Calculated properties

When Ca2Ag4In3 (space group Cmce) is calculated with r2SCAN, the states at the Fermi level is 0.39 per eV per atom.
When Ca2MnWN4 (space group Pmn21) is calculated with r2SCAN, the mean Bader basin volume (Ca) is 13.1 Å³, the mean Bader basin volume (Mn) is 13.0 Å³, the mean Bader basin volume (W) is 12.7 Å³ and the mean Bader basin volume (N) is 17.6 Å³.
When Zr2AlSi (space group P21/m) is calculated with r2SCAN, the energy of formation is -0.8 eV/atom.
When Cs2PtAs2S6 (space group P-3) is calculated with r²SCAN+rVV10, the electron mass (in the ab plane) is 0.68 m_e and the electron mass (along c) is 3.1 m_e.